Calculated properties

[PET-MAD-S 1.6 (machine-learned potential)] intermetallic ScLiSn (F-43m): ΔH_f = -0.4 eV/atom